First-principles data

At the r2SCAN meta-GGA level, Ir4NiTi5 (No. 123) shows a field gradient Vzz (Ni) of 1.93 ×10²¹ V/m², a field gradient's asymmetry (Ni) of 0.00, a quadrupole coupling size (Ni) of 7.57 MHz and a highest NQR line (Ni) of 3.78 MHz. At the r2SCAN meta-GGA level, AgPd5S (No. 123) shows a field gradient Vzz (S) of 0.24 ×10²¹ V/m², a field gradient's asymmetry (S) of 0.00, a quadrupole coupling size (S) of 0.410 MHz and a highest NQR line (S) of 0.205 MHz. At the r2SCAN meta-GGA level, HfMn2 (No. 166) shows a bulk modulus of 68 GPa. According to r²SCAN+rVV10, BaK4S8V2 (No. 72) has a bulk modulus of 26 GPa. At the r2SCAN meta-GGA level, FeNb3Ta4 (No. 123) shows a bulk modulus of 188 GPa. At the r2SCAN meta-GGA level, ordered Cs0.5Rb0.5N3 (No. 97) shows a distance to the next valence band of 0.05 eV. At the HSE06 hybrid DFT level, BaAuSeF (Cmme) shows a computed least direct gap of 2.40 eV, a computed band gap with spin-orbit coupling of 2.22 eV and a computed least direct gap with spin-orbit coupling of 2.24 eV. According to r²SCAN+rVV10, LaNaP2Se6 (No. 2) has a nearest neighbours (P–Se) of 2.17 Å, a nearest neighbours (Na–Se) of 2.96 Å and a nearest neighbours (La–Se) of 3.05 Å. At the r²SCAN+rVV10 level, S2Se2SnZr (No. 31) shows a shear modulus of 18.8 GPa, a Young's modulus of 47.3 GPa, a Poisson ratio of 0.26, a density of 4.79 g/cm³, a hydrostatic bulk modulus of 25.3 GPa and a universal anisotropy index of 4.4. According to r2SCAN meta-GGA, Bi2O6ScTl (No. 146) has an electron density of states mass of 3.5 m_e, an effective density of conduction states at 300 K of 1.6e+20 per cm³, a distance to the next conduction band of 1.22 eV, a hole mass of 3.1 m_e, a hole density of states mass of 6.3 m_e and an effective density of valence states at 300 K of 3.9e+20 per cm³. According to r2SCAN meta-GGA, MgPd6Si4 (No. 187) has a volume of 14.9 Å³ per atom. At the r2SCAN meta-GGA level, MoRhSi (Pnma) shows a field gradient Vzz (Mo) of -4.01 ×10²¹ V/m², a field gradient's asymmetry (Mo) of 0.11, a quadrupole coupling size (Mo) of 2.13 MHz, a highest NQR line (Mo) of 0.638 MHz, a field gradient Vzz (Rh) of 1.46 ×10²¹ V/m² and a field gradient's asymmetry (Rh) of 0.98.